Formula; Symmetry; Case; Functional; Remark; Result
tungsten disilicide; I4/mmm; Be dissolved, rich limits from the elemental reference phases or the onset of spontaneous vacancy formation, neglecting secondary compound phases; optB86b-vdW on r2SCAN geometries; "the same calculation in r2SCAN missed its lab check; may not be converged with the cell's size; this route is in doubt"; "equilibrium activation energy of diffusion by Si vacancies, from its most stable site (W-rich) 2.47 eV; equilibrium activation energy of diffusion by Si vacancies, from its most stable site (Si-rich) 2.93 eV"
cobalt disilicide; Fm3̄m; La dissolved, rich limits from the elemental reference phases or the onset of spontaneous vacancy formation, neglecting secondary compound phases; r2SCAN; "this method missed its lab check; this route is in doubt"; "equilibrium activation energy of diffusion by Si vacancies, from its most stable site (Co-rich) 1.33 eV; equilibrium activation energy of diffusion by Si vacancies, from its most stable site (Si-rich) 1.95 eV"